| Compound | Symmetry | Case | Method | Remark | Substitution energy [eV] |
|---|---|---|---|---|---|
| tetragonal Ti2CN | I4_1/amd | P_N center, 1-in-8 replacement | GGA-PBEsol | doubtful: it includes the strain energy of another functional's geometry | 4.19 |
| HfNbS4 | P-3m1 | Ta substituting for Nb, 1 in 4 | SevenNet-0 (machine-learned potential) | doubtful: it includes the strain energy of another functional's geometry | -0.25 |
| trigonal Al2Cu | P-3m1 | Ag_Cu center, 1-in-9 replacement | r²SCAN | - | 0.39 |
| trigonal Sn3Ge2Si | P3m1 | As_Si center, 1-in-4 replacement | PET-OMat-S (machine-learned potential) | - | -0.20 |
| cubic Zn3P2 (zinc phosphide) | Ia-3 | Sn_P center (site 1 of 2), 1-in-16 replacement | r²SCAN | - | 1.92 |
| rhombohedral ZnS (zinc sulphide) | R3m | Sb_S center (site 1 of 3), 1-in-12 replacement | MACE-MPA-0+D3(BJ) (machine-learned potential) | - | 3.17 |
| tetragonal InAlSb2 | P-4m2 | Sn_Sb center, 1-in-16 replacement | PET-MAD-S 1.6 (machine-learned potential) | - | 0.99 |
| tetragonal YRu2Si2 | I4/mmm | Ce_Y center, 1-in-5 replacement | SevenNet-0 (machine-learned potential) | - | 0.14 |
| tetragonal ZnSnP2 (zinc tin phosphide) | P-4m2 | Ge_P center, 1-in-16 replacement | SevenNet-l3i5 (machine-learned potential) | - | 0.68 |
| tetragonal InAlP2 | P-4m2 | Cd_Al center, 1-in-8 replacement | MACE-MPA-0 (machine-learned potential) | - | 1.16 |
| monoclinic GaAl6P7 | Cm | Ti_Al center (site 3 of 6), 1-in-18 replacement | PET-OMat-S+D3(BJ) (machine-learned potential) | - | 0.91 |
| cubic MgCuSn | F-43m | Li_Mg center, 1-in-8 replacement | LDA | doubtful: it includes the strain energy of another functional's geometry | 0.20 |
| triclinic AgFeGa4Se8 | P1 | Br_Se center (site 2 of 4), 1-in-16 replacement | GGA-PBE | - | -0.38 |
| cubic antiperovskite Na3OCl | - | S_Cl center, 1-in-8 replacement | GGA-PBEsol | - | 2.52 |
| Pb6S5Se | P2/m | Ge substituting for Pb (site 1 of 4), 1 in 12 | optB88-vdW | doubtful: it includes the strain energy of another functional's geometry | 0.90 |
| monoclinic Ta3Ge5Si | C2 | Hf_Ta center (next to 7 Ge and 3 Si), 1-in-9 replacement | rVV10 | doubtful: it includes the strain energy of another functional's geometry | -0.73 |